First-principles data

Calculations on Mo(N(CH3)2)4* → Mo(N(CH3)2)3* + N(CH3)2* on Zn-precovered Mo(110) (14.3 Zn nm⁻²) (1.75 nm² cell) with r2SCAN+rVV10//rev-vdW-DF2 (remark: the same calculation in rev-vdW-DF2 missed its lab check on clean surfaces' barriers; DFT didn't follow the whole path) yield a reaction barrier measured from the adsorbed reactant of 0.32 eV and a transition-state energy referenced to the vapor-phase reactant of -0.79 eV.